DFT results

PBE+D3(BJ) run on In9Al2GaTe3Se9 (P31m), +2% biaxial strain in the (0001) plane, other dimensions held finished: average nearest-neighbour interatomic distance = 2.674 Å, smallest first-neighbour distance of gallium = 2.641 Å, distance from Ga to its farthest first-shell neighbor = 2.719 Å
DFT (PBE) run on Li2MgSnGe2 (R3m), +1.6% biaxial strain in the (0001) plane, other dimensions held finished: average nearest-neighbour interatomic distance = 2.704 Å, smallest first-neighbour distance of tin = 2.691 Å, distance from Sn to its farthest first-shell neighbor = 3.342 Å
DFT (PBEsol) run on ordered ReS0.5Se1.5, free-standing 2D crystal, with the lattice vectors of W2SSe3 finished: average nearest-neighbour interatomic distance = 2.444 Å, z_max − z_min of the atomic positions = 3.538 Å, Re-site bond length averaged over the 6 nearest neighbours = 2.504 Å
DFT (PBEsol) run on ordered W0.5Mo0.5S2, free-standing 2D crystal, with the lattice vectors of WMoSe4 finished: average nearest-neighbour interatomic distance = 2.421 Å, z_max − z_min of the atomic positions = 3.041 Å, S-site bond length averaged over the 3 nearest neighbours = 2.424 Å